Computed values

Q: What does HSE06-D3(BJ)//r2SCAN+rVV10 give for the etch reaction ZrF4(s) + Hhfac(g) → ZrF3(hfac)(g) + HF(g) of ZrF<sub>4</sub> bulk (C2/c) (remark: only r2SCAN+rVV10 has a lab check's verdict)?
A: The ΔE<sub>rxn</sub> per atom removed (overall reaction) is 2.22 eV.

Task: estimate the HSE06-D3(BJ)//r2SCAN+rVV10 result for the etch reaction ScF3(s) + 2 HNMe2(g) → ScF(NMe2)2(g) + 2 HF(g) of ScF<sub>3</sub> bulk (Pm-3m) (remark: only r2SCAN+rVV10 has a lab check's verdict).
Answer: ΔE<sub>rxn</sub> per atom removed (overall reaction) 6.19 eV

Task: estimate the ωB97M-V//r2SCAN+rVV10 result for the reaction Mg* + 2 Cl* + 2 Hacac(g) → Mg vacancy + Mg(acac)2(g) + 2 HCl(g) at a top Mg atom (originally bonded to 5 Cl) on MgCl<sub>2</sub> (10-14) (1.56 nm² surface cell) (remark: r2SCAN+rVV10 missed its lab check on which materials etch).
Answer: ΔE<sub>rxn</sub> per atom removed (overall reaction) 2.18 eV

Task: estimate the r2SCAN+rVV10 result for the etch reaction SnF4(s) + HCl(g) → SnF3Cl(g) + HF(g) of SnF<sub>4</sub> bulk (I4/mmm).
Answer: ΔE<sub>rxn</sub> per atom removed (overall reaction) 1.72 eV

Q: What does RPBE//r2SCAN+rVV10 give for the reaction Hf* + 4 Cl* + 3 H(Me2amd)(g) → Hf vacancy + HfCl(Me2amd)3(g) + 3 HCl(g) (Me2amd = N,N'-dimethylacetamidinate) at a top Hf atom (originally bonded to 4 O and 3 Cl) on chlorinated monoclinic HfO2(-111), with 9.2 Cl per nm² (1.31 nm² cell) (remark: r2SCAN+rVV10 missed its lab check on which materials etch; includes the strain of a crowded layer; may include a rearrangement of the surface)?
A: The ΔE<sub>rxn</sub> per atom removed (overall reaction) is -0.81 eV.

Task: estimate the RPBE//r2SCAN+rVV10 result for the reaction Zn* + 2 F* + PEt3(g) → Zn vacancy + ZnF2(PEt3)(g) at a top Zn atom (originally bonded to 4 F and 1 O) on fluorinated (10-10) facet of wurtzite-phase ZnO carrying 11.9 F per square nanometre (1.34 nm² surface cell) (remark: not checked against measurements; the surface is metastable, as it has a lower form).
Answer: ΔE<sub>rxn</sub> per atom removed (overall reaction) 0.58 eV

Q: What does RPBE//r2SCAN+rVV10 give for the reaction Li* + F* + Si(CH3)3(OCH3)(g) → Li vacancy + Li(OCH3)(g) + SiF(CH3)3(g) at a top Li atom (originally bonded to 5 F) on LiF(100) (1.18 nm² cell) (remark: r2SCAN+rVV10 missed its lab check on which materials etch)?
A: The ΔE<sub>rxn</sub> per atom removed (overall reaction) is 3.36 eV.

Q: What does HSE06-D3(BJ)//r2SCAN+rVV10 give for the reaction Y* + 3 F* + 2 SiH4(g) → Y vacancy + YH2F(g) + 2 SiH3F(g) at a top Y atom (originally bonded to 8 F) on YF<sub>3</sub> (010) (1.66 nm² surface cell) (remark: r2SCAN+rVV10 missed its lab check on which materials etch)?
A: The ΔE<sub>rxn</sub> per atom removed (overall reaction) is 8.53 eV.

Task: estimate the HSE06-D3(BJ)//r2SCAN+rVV10 result for the reaction Hf* + 4 F* + 3 Sn(acac)2(g) → Hf vacancy + HfF(acac)3(g) + 3 SnF(acac)(g) at a top Hf atom (originally bonded to already come out onto the surface, 6.3 Å from its site, and has 6 F) on fluorinated monoclinic HfO2(-111), with 18.3 F per nm² (in a rebuilt form of the surface, 1.31 nm² cell) (remark: r2SCAN+rVV10 missed its lab check on which materials etch; the surface has many rebuilt forms, and lower ones may exist; the surface is metastable, as it has a lower form).
Answer: ΔE<sub>rxn</sub> per atom removed (overall reaction) 1.71 eV

Task: estimate the ωB97M-V//r2SCAN+rVV10 result for the reaction La* + 3 Cl* + CO(g) → La vacancy + LaCl3(CO)(g) at a top La atom (originally bonded to 8 Cl) on LaCl3(10-10) (1.96 nm² cell) (remark: not checked against measurements).
Answer: ΔE<sub>rxn</sub> per atom removed (overall reaction) 4.96 eV

Q: What does HSE06-D3(BJ)//r2SCAN+rVV10 give for the reaction Al* + 3 F* + 3 Zn(C2H5)2(g) → Al vacancy + Al(C2H5)3(g) + 3 ZnF(C2H5)(g) at a top Al atom (originally bonded to 3 O and 3 F) on fluorinated α-Al<sub>2</sub>O<sub>3</sub> (0001) surface with an F coverage of 15.3 nm⁻² (1.37 nm² surface cell) (remark: r2SCAN+rVV10 missed its lab check on which materials etch)?
A: The ΔE<sub>rxn</sub> per atom removed (overall reaction) is 6.82 eV.

Q: What does HSE06-D3(BJ)//r2SCAN+rVV10 give for the reaction Co* + 2 Cl* + 2 PEt3(g) → Co vacancy + CoCl2(PEt3)2(g) at a top Co atom (originally bonded to 5 Cl) on CoCl2(10-14) (1.49 nm² cell) (remark: not checked against measurements; another spin state is close in energy)?
A: The ΔE<sub>rxn</sub> per atom removed (overall reaction) is -0.03 eV.

Q: What does rev-vdW-DF2//r2SCAN+rVV10 give for the etch reaction ZnF2(s) + Hhfac(g) → ZnF(hfac)(g) + HF(g) of ZnF<sub>2</sub> bulk (P42/mnm) (remark: only r2SCAN+rVV10 has a lab check's verdict)?
A: The ΔE<sub>rxn</sub> per atom removed (overall reaction) is 1.81 eV.

Task: estimate the rev-vdW-DF2//r2SCAN+rVV10 result for the reaction In* + 3 F* + 2 SiCl4(g) → In vacancy + InFCl2(g) + 2 SiFCl3(g) at a top In atom (originally bonded to 3 O and 3 F) on fluorine-terminated bixbyite-type In<sub>2</sub>O<sub>3</sub>(111) with a F surface density of 3.4 nm⁻² (1.78 nm² surface cell) (remark: r2SCAN+rVV10 missed its lab check on which materials etch).
Answer: ΔE<sub>rxn</sub> per atom removed (overall reaction) 3.37 eV

Task: estimate the HSE06-D3(BJ)//r2SCAN+rVV10 result for the reaction Mg* + 2 F* + 2 CO(g) → Mg vacancy + MgF2(CO)2(g) at a top Mg atom (originally bonded to 5 F) on MgF2(110) (1.58 nm² cell) (remark: not checked against measurements).
Answer: ΔE<sub>rxn</sub> per atom removed (overall reaction) 5.10 eV

Q: What does HSE06-D3(BJ)//r2SCAN+rVV10 give for the reaction Hf* + 4 F* + 4 SiCl4(g) → Hf vacancy + HfCl4(g) + 4 SiFCl3(g) at a top Hf atom (originally bonded to 6 F) on a-HfF<sub>4</sub> (1.39 nm² surface cell) (remark: r2SCAN+rVV10 missed its lab check on which materials etch; one site of one small amorphous model)?
A: The ΔE<sub>rxn</sub> per atom removed (overall reaction) is 1.48 eV.

Task: estimate the rev-vdW-DF2//r2SCAN+rVV10 result for the reaction Ga* + 3 F* + 2 Hacnac(g) → Ga vacancy + GaF(acnac)2(g) + 2 HF(g) (acnac = 4-iminopent-2-en-2-olate) at a top Ga atom (originally bonded to 3 F and 2 O) on fluorinated (010)-oriented beta-phase Ga<sub>2</sub>O<sub>3</sub>, fluorine areal density 11.6×10¹⁴ cm⁻² (1.37 nm² surface cell) (remark: r2SCAN+rVV10 missed its lab check on which materials etch; the surface is metastable, as it has a lower form).
Answer: ΔE<sub>rxn</sub> per atom removed (overall reaction) 3.02 eV

Q: What does ωB97M-V//r2SCAN+rVV10 give for the reaction Ga* + 3 F* + Hhfac(g) → GaF2(hfac)(g) + HF(g) at the added Ga atom (originally bonded to 6 F) on (01-12) GaF<sub>3</sub> with one additional GaF<sub>3</sub> unit (2.01 nm² surface cell) (remark: r2SCAN+rVV10 missed its lab check on which materials etch)?
A: The ΔE<sub>rxn</sub> per atom removed (overall reaction) is 1.96 eV.

Task: estimate the RPBE//r2SCAN+rVV10 result for the etch reaction Co(s) + 2 Hacac(g) → Co(acac)2(g) + H2(g) of bulk Co crystal (P63/mmc) (remark: only r2SCAN+rVV10 has a lab check's verdict; another spin state is close in energy).
Answer: ΔE<sub>rxn</sub> per atom removed (overall reaction) 0.84 eV

Task: estimate the rev-vdW-DF2//r2SCAN+rVV10 result for the reaction In* + 3 F* + 3 Ga(NMe2)3(g) → In vacancy + In(NMe2)3(g) + 3 GaF(NMe2)2(g) at a top In atom (originally bonded to 6 F) on InF3(01-12) (1.17 nm² cell) (remark: r2SCAN+rVV10 missed its lab check on which materials etch).
Answer: ΔE<sub>rxn</sub> per atom removed (overall reaction) 3.84 eV

Q: What does HSE06-D3(BJ)//r2SCAN+rVV10 give for the reaction Hf* + 4 F* + 3 Ga(NMe2)3(g) → Hf vacancy + HfF(NMe2)3(g) + 3 GaF(NMe2)2(g) at a top Hf atom (originally bonded to 6 F) on HfF4(100) (1.52 nm² cell) (remark: r2SCAN+rVV10 missed its lab check on which materials etch)?
A: The ΔE<sub>rxn</sub> per atom removed (overall reaction) is 4.45 eV.

Task: estimate the rev-vdW-DF2//r2SCAN+rVV10 result for the reaction Ni* + 2 Cl* + N2H4(g) → Ni vacancy + NiCl2(N2H4)(g) at a top Ni atom (originally bonded to 5 Cl) on NiCl<sub>2</sub> (10-14) (1.44 nm² surface cell) (remark: not checked against measurements).
Answer: ΔE<sub>rxn</sub> per atom removed (overall reaction) 1.59 eV

Q: What does rev-vdW-DF2//r2SCAN+rVV10 give for the reaction Al* + 3 F* + CH3SH(g) → Al vacancy + AlF2(SCH3)(g) + HF(g) at a top Al atom (originally bonded to 5 F) on 5-coordinate surface site on α-AlF<sub>3</sub>(01-12) (1.92 nm² surface cell) (remark: r2SCAN+rVV10 missed its lab check on which materials etch)?
A: The ΔE<sub>rxn</sub> per atom removed (overall reaction) is 5.46 eV.

Task: estimate the ωB97M-V//r2SCAN+rVV10 result for the reaction Mn* + 2 Cl* + 2 CH4(g) → Mn vacancy + Mn(CH3)2(g) + 2 HCl(g) at a top Mn atom (originally bonded to 5 Cl) on MnCl<sub>2</sub> (10-14) (1.58 nm² surface cell) (remark: r2SCAN+rVV10 missed its lab check on which materials etch).
Answer: ΔE<sub>rxn</sub> per atom removed (overall reaction) 7.41 eV